Computed values

FPSrZn(1 1 4) surface (P4/nmm) by DFT-r2SCAN => surface energy 0.79 J/m2
CuGa2LiO4(0 1 1) surface (Pc) by DFT-r2SCAN (remark: may be polar) => surface energy 1.11 J/m2
CdFPSr(1 0 2) surface (P4/nmm) by r²SCAN+rVV10 => surface energy 0.70 J/m2
CaCuP (P63/mmc), (11-24) surface by r²SCAN+rVV10 => surface energy 1.21 J/m2
Ti2NbN3 (P4/nmm), (001) surface by DFT-r2SCAN => surface energy 1.15 J/m2
Fe2MnNi4Sb4Ti(2 2 1) surface (P-42m) by DFT-r2SCAN => surface energy 1.42 J/m2
IrOsSb2Zr2(1 1 2) surface (P-4m2) by DFT-r2SCAN => surface energy 1.62 J/m2
Se26Zn27(3 3 1) surface (F-43m) by DFT-r2SCAN => surface energy 0.48 J/m2
SrCaMgTeO6 (Pc), (10-1) surface by DFT-r2SCAN => surface energy 1.44 J/m2
CdO3Sn(01-15) surface (R3c) by DFT-r2SCAN (remark: may be polar) => surface energy 1.50 J/m2
ordered WTe1.5Se0.5(0 0 1) surface (Pmn21) by r²SCAN+rVV10 => surface energy 0.17 J/m2
Ba2Sr3O(O2)4 (I4/mmm), (001) surface by DFT-r2SCAN => surface energy 0.32 J/m2